Simulation summary

Q: What does DFT-PBE give for PbTiO3 (space group Pm-3m) (on the lattice of BaTiO3)?
A: The mean nearest-neighbour distance is 2.180 Å and the mean distance between the lead site and the 12 closest atoms is 2.847 Å.

Task: estimate the DFT-PBE result for Mg2Pb4S5Se (space group P3m1) (on the lattice of Mg2Hg4S5Se).
Answer: mean nearest-neighbour distance 2.516 Å and mean distance between the lead site and the 4 closest atoms 2.680 Å